DFT results

ZrSn3S8 (R-3m), -0.75% biaxial strain in the (0001) plane | HSE06@PBE | computed smallest direct gap 1.552 eV
LuPdIn (P-62m), -2% biaxial strain in the (0001) plane | r2SCAN | lattice constant a 7.474 Å | lattice constant c 3.812 Å | density 10.70 g/cm³ | mean distance to the nearest neighbour 2.821 Å | shortest distance from In to its first shell of neighbours 2.727 Å | longest distance from In to its first shell of neighbours 2.801 Å; vs measured: unstrained LuPdIn (Fe2P type, P-62m): a = 7.629, c = 3.684 Å